First-principles data

GGA-PBEsol predicts that monoclinic Co₄NiCu₅ (Cm) ((100) biaxial strain, ε = -1.2%) has a cell length a of 9.264 Å, a b of 2.421 Å, a cell parameter along the c axis of 9.579 Å, a ρ of 9.475 g/cm^3, a ⟨dNN⟩ of 2.406 Å and a shortest Ni–neighbor distance in the first coordination shell of 2.421 Å.